Within r²SCAN (VASP, on a learned potential's structure, cutoff ev: 450, mesh ang: 45), a Σ17(530) grain boundary in Cu with S for its tight atom is found to have an average segregation energy per defect of -1.14 eV and a grain boundary energy of 0.45 J/m^2. a Σ13(510) Mo grain boundary with C substituted at the tight site was studied in PET-MAD (a learned potential), where its average segregation energy per defect equals -1.13 eV, its grain boundary energy equals 0.97 J/m^2 and its volume expansion per unit boundary area equals 0.407 Å. Within r²SCAN (VASP, on a learned potential's structure, mesh ang: 45), a Σ13(510) grain boundary in copper with carbon segregated to interstitial site 2 is found to have an average segregation energy per defect of -0.77 eV. a (112̄2) GB in ruthenium decorated with S in void 1 and missing both its loosely packed and its tightly packed Ru atom was studied in r2SCAN, where its average segregation energy per defect equals -1.67 eV, its grain boundary energy equals 1.19 J/m^2, its volume expansion per unit boundary area equals 1.15 Å and its area-specific resistance (ASR) equals 1.076 fΩ m².